{"compound": "Xe", "space_group": "Im-3m, #229", "system": "at p = 0.5 GPa", "method": "HSE06+D3", "lattice constant a [Å]": 4.953, "density [g/cm³]": 3.588, "mean distance to the nearest neighbour [Å]": 4.290, "shortest distance from Xe to its first shell of neighbours [Å]": 4.290, "longest distance from Xe to its first shell of neighbours [Å]": 4.290, "change in volume [%]": -16.80, "measured": "Xe (solid, Fm-3m) at ambient pressure: density 3.779 g/cm³ (0 K)"}
{"compound": "Sn2SrBaH12", "space_group": "R-3m, #166", "method": "DFT-PBEsol", "mean electron effective mass [electron masses]": 0.26}
{"compound": "In3Al3P2N3Sb", "space_group": "Pmm2, #25", "system": "+1% biaxial strain parallel to (100)", "method": "LAK", "calculated band gap [eV]": 0.00}
{"compound": "C12H12Br4CuN2", "space_group": "P-1, #2", "system": "under biaxial strain of +1.6% in the (100) plane, other dimensions fixed", "method": "DFT (LDA)", "remark": "doubtful: a missing or small moment may come from starting with too little spin, or none", "calculated band gap [eV]": 0.00}
{"compound": "ZnPb3S4", "space_group": "Pmm2, #25", "method": "MS0", "hole mass (harmonic mean over directions) [m_e]": 0.296}
{"compound": "Bi3AgAs2Te2", "space_group": "P-4m2, #115", "method": "DFT (r2SCAN)", "density [g/cm³]": 6.494, "mean distance to the nearest neighbour [Å]": 2.851, "lattice constant a [Å]": 5.011, "lattice constant c [Å]": 11.61, "mean distance from the Bi site to its 4 nearest neighbours [Å]": 2.928}
{"compound": "Ru2MoW", "space_group": "P4/mmm, #123", "method": "DFT (r2SCAN)", "volume [Å³ per atom]": 14.7}
{"compound": "NbSe2", "space_group": "Pa-3, #205", "method": "r²SCAN+D3(BJ)", "bulk modulus [GPa]": 108, "measured": "NbSe2 (P63/mmc): bulk modulus 41 GPa"}